formula & symmetry & theory & reflectance (λ = 450 nm) [%] & reflectance (λ = 550 nm) [%] & reflectance (λ = 633 nm) [%] & reflectance (λ = 650 nm) [%] \\
\hline
CoSrC & P2₁/c & DFT-r2SCAN & 41 & 45 & 45 & 44 \\
GaPt₄Pd₄ & I4/mmm & DFT-r2SCAN & 65 & 69 & 72 & 73 \\